Simulation summary

Formula & Space group & Theory & Bulk modulus [GPa] & expt. \\
\hline
w-BN & P63mc & DFT-PBEsol & 385 & bulk modulus = 400 GPa (wurtzite, 300 K) \\